{"compound": "hydroxylated m-HfO2(-111) with terminal and bridging OH coverages of 2.3 and 2.3 nm⁻²", "system": "surface Hf atom (bonded to 6 O, and to O of the adsorbate; 1.6 Å below the adsorbate-free surface's top heavy atom; one of 2 alike) beside the adsorbed product of the step O-H* + Hf(OMe)4 → O-Hf(OMe)3* + MeOH, θ = 0.76 nm⁻²", "method": "r2SCAN ΔSCF on r2SCAN+rVV10 geometries", "remark": "its lab check passed, but had no case like this; the product may have lower forms; less sure for a transition metal in a compound", "core-level Hf 4f7/2 binding-energy shift (relative to the substrate's own line) [eV]": 0.17, "initial-state part of the Hf 4f7/2 shift (relative to the substrate's own line) [eV]": 0.04, "final-state (screening) part of the Hf 4f7/2 shift (relative to the substrate's own line) [eV]": 0.13}